Calculated properties

At the DFT-r2SCAN level, a phosphorus-for-nitrogen substitution (P_N) in Ti2CN (I41/amd) (1-in-8 replacement) shows a unit-cell parameter a of 4.328 Å, a lattice constant c of 8.713 Å, a ⟨d_NN⟩ (dopant site, 6-fold coordination) of 2.301 Å and a relative change in mean atomic volume of 3.769 %. At the DFT-PBE level, FeNiGeSi (P21) shows a unit-cell parameter a of 4.549 Å, a b-axis lattice constant of 4.602 Å, a lattice constant c of 4.571 Å, a theoretical density of 7.470 g/cm³, a mean nearest-neighbour (NN) spacing of 2.350 Å and a lattice angle β of the conventional cell of 91.05 degrees. According to DFT-r2SCAN, Ga3Al2NP4 (R3m) has a unit-cell parameter a of 3.744 Å and a lattice constant c of 45.62 Å. At the DFT-r2SCAN level, a tungsten-for-bismuth substitution (W_Bi) in potassium bismuth niobium oxide (K2BiNbO6) (Fm-3m) (1-in-4 replacement) shows a unit-cell parameter a of 8.181 Å, a ⟨d_NN⟩ (dopant site, 6-fold coordination) of 1.963 Å and a relative change in mean atomic volume of 0.840 %. At the DFT-PBEsol level, an antimony-for-tellurium substitution (Sb_Te) in PtSeTe (P3m1) (Sb doping level: 11.1%) shows a unit-cell parameter a of 3.912 Å, a lattice constant c of 4.931 Å, a ⟨d_NN⟩ (dopant site, 3-fold coordination) of 2.669 Å and a relative change in mean atomic volume of -0.250 %. At the DFT-r2SCAN level, Nb substituting for Ta in TaAl3 (Cmmm) (1 in 9) shows a unit-cell parameter a of 5.452 Å, a b-axis lattice constant of 8.331 Å, a lattice constant c of 2.847 Å, a ⟨d_NN⟩ (dopant site, 12-fold coordination) of 2.844 Å and a relative change in mean atomic volume of 0.054 %. According to DFT-PBEsol, scandium nitride (ScN) (I4/mmm) (with +1.6% equibiaxial strain applied parallel to (001)) has a unit-cell parameter a of 3.213 Å and a lattice constant c of 4.427 Å. In the lab, BeNi (Pm-3m) shows a = 2.608 Å (CsCl type (B2)) and a density of 6.25 g/cm³ (B2). At the DFT-r2SCAN level, intermetallic BeNi (Pm-3m) shows a unit-cell parameter a of 2.588 Å, a theoretical density of 6.483 g/cm³, a mean nearest-neighbour (NN) spacing of 2.242 Å and a shortest nearest-neighbor distance of 2.242 Å. According to DFT (LDA), tungsten aluminum carbide (W3AlC2) (P63/mmc) has a unit-cell parameter a of 3.031 Å and a lattice constant c of 18.38 Å. According to DFT-PBEsol, Si3GeSn2 (P1) has a unit-cell parameter a of 4.128 Å, a b-axis lattice constant of 7.166 Å and a lattice constant c of 10.86 Å. At the DFT-PBE level, Pb substituting for Bi (site 3 of 3) in PtBi2 (P31m) (16.7% Pb) shows a unit-cell parameter a of 6.721 Å, a lattice constant c of 6.235 Å, a ⟨d_NN⟩ (dopant site, 3-fold coordination) of 2.927 Å and a relative change in mean atomic volume of -0.056 %. At the DFT (LDA) level, cobalt nickel aluminum arsenide (CoNiAlAs) (Pmc21) shows a unit-cell parameter a of 3.386 Å, a b-axis lattice constant of 5.699 Å, a lattice constant c of 5.185 Å, a theoretical density of 7.287 g/cm³, a mean nearest-neighbour (NN) spacing of 2.305 Å and a shortest nearest-neighbor distance of 2.274 Å. According to DFT-PBEsol, a bismuth-for-germanium substitution (Bi_Ge) (site 4 of 5) in ordered Si0.5Ge0.5 (Cm) (Bi doping level: 10%) has a unit-cell parameter a of 13.12 Å, a b-axis lattice constant of 3.983 Å, a lattice constant c of 9.679 Å, a ⟨d_NN⟩ (dopant site, 4-fold coordination) of 2.703 Å and a relative change in mean atomic volume of 3.425 %. According to DFT-PBEsol, TiSiC2 (P63mc) has a unit-cell parameter a of 3.226 Å, a lattice constant c of 10.29 Å, a theoretical density of 3.580 g/cm³, a mean nearest-neighbour (NN) spacing of 1.916 Å and a shortest nearest-neighbor distance of 1.880 Å. According to DFT (LDA), a germanium-for-silicon substitution (Ge_Si) (5-fold site) in cerium iridium silicide (CeIr2Si2) (Cmme) (1-in-12 replacement) has a unit-cell parameter a of 5.797 Å, a b-axis lattice constant of 5.808 Å, a lattice constant c of 9.793 Å, a ⟨d_NN⟩ (dopant site, 5-fold coordination) of 2.465 Å and a relative change in mean atomic volume of 0.557 %. As measured, CdBr2 (R-3m) has a = 3.95 Å and a density of 5.19 g/cm³ (298 K). According to PBE+D3(BJ), CdCl2-type cadmium bromide has a unit-cell parameter a of 3.994 Å, a lattice constant c of 18.89 Å, a theoretical density of 5.197 g/cm³, a mean nearest-neighbour (NN) spacing of 2.793 Å and a mean interlayer d-spacing of 6.295 Å.